Calculated properties

Al_As^0 (next to 1 Al and 3 In) in Al1 As5 Ga2 In2 in R3m (40-atom simulation cell) was studied in hybrid DFT (HSE06), where its calculated gap between filled and empty levels equals 0.000 eV. W_Te^0 in a sheet of tungsten telluride (36-atom simulation cell) was studied in hybrid DFT (HSE06) (remark: doubtful: the step to a band edge, which was taken from another method's bands, may not hold here), where its calculated gap between filled and empty levels equals 0.337 eV. Al substituting for Zn (site 3 of 4) in MgZnO2 in P3m1 (1 in 12) was studied in DFT (PBE), where its calculated gap between filled and empty levels equals 0.000 eV. Within DFT-LDA, Sb substituting for Ge in GeMgSSe in Pmm2 (1 in 8) is found to have a calculated gap between filled and empty levels of 0.000 eV.